First-principles data

crystal; symmetry; case; method; result
GaAgCaSb2; P3m1, #156; +1% biaxial strain in (10-10), no Poisson relaxation; PBEsol; "density of states N(E) averaged over approximately EF ± 0.2 eV 0.289 states/eV per atom; strain energy per atom 1.182 meV atom⁻¹; mean in-plane stress σ∥ (positive = tensile) 0.815 GPa"
WC-type NbN; -; +1% biaxial strain in (0001), no Poisson relaxation; LDA; "density of states N(E) averaged over approximately EF ± 0.2 eV 0.129 states/eV per atom; strain energy per atom 5.501 meV atom⁻¹; mean in-plane stress σ∥ (positive = tensile) 8.191 GPa"
CoZrGeSi; Pm, #6; -; PBEsol; density of states N(E) averaged over approximately EF ± 0.2 eV 0.541 states/eV per atom
CuCsI3; P63/mmc, #194; cell parameters taken from CsMnI3; LDA; "density of states N(E) averaged over approximately EF ± 0.2 eV 1.172 states/eV per atom; largest atomic spin magnetic moment 0.000 Bohr magnetons"
ordered Ta0.5Nb0.5; Pm-3m, #221; at a pressure of 4 GPa; LAK; "density of states N(E) averaged over approximately EF ± 0.2 eV 1.392 states/eV per atom; Fermi velocity averaged over the Fermi surface 5.578 10⁵ m/s"
PtSeTe; P3m1, #156; -; rev-vdW-DF2; density of states N(E) averaged over approximately EF ± 0.2 eV 0.348 states/eV per atom
C54 TiGe2; Fddd; -; r²SCAN; density of states N(E) averaged over approximately EF ± 0.2 eV 0.335 states/eV per atom
Ti2Nb3N5; C2/m; -; PBEsol; density of states N(E) averaged over approximately EF ± 0.2 eV 0.425 states/eV per atom
SiNbO4; R-3m, #166; -; PBE; density of states N(E) averaged over approximately EF ± 0.2 eV 0.329 states/eV per atom
SnCuNi2; Amm2, #38; shear strain of +3.38% between the [010] and [001] directions; PBE; "density of states N(E) averaged over approximately EF ± 0.2 eV 0.626 states/eV per atom; strain energy per atom 2.173 meV atom⁻¹; σ_shear 1.612 GPa"
MoTa; Cmmm, #65; -0.8% (001) biaxial strain; r²SCAN; "density of states N(E) averaged over approximately EF ± 0.2 eV 0.701 states/eV per atom; Fermi velocity averaged over the Fermi surface 6.695 10⁵ m/s"
Pd2Si; P63/mmc; -; PBEsol; density of states N(E) averaged over approximately EF ± 0.2 eV 0.441 states/eV per atom
AgCoMnGe; F-43m, #216; -; PBEsol; "density of states N(E) averaged over approximately EF ± 0.2 eV 0.824 states/eV per atom; Fermi velocity averaged over the Fermi surface 3.478 10⁵ m/s; spin polarization ratio near the Fermi energy -31.67 %; largest atomic spin magnetic moment 3.378 Bohr magnetons"
Zn2Hf; Fd-3m, #227; cell parameters taken from HfW2; r²SCAN; density of states N(E) averaged over approximately EF ± 0.2 eV 1.080 states/eV per atom
β′-AgZn; Pm-3m; -; LDA; "density of states N(E) averaged over approximately EF ± 0.2 eV 0.251 states/eV per atom; Fermi velocity averaged over the Fermi surface 14.03 10⁵ m/s"
InVCSn; P3m1; -; PBE; "density of states N(E) averaged over approximately EF ± 0.2 eV 0.680 states/eV per atom; spin polarization ratio near the Fermi energy 38.71 %; largest atomic spin magnetic moment 0.451 Bohr magnetons"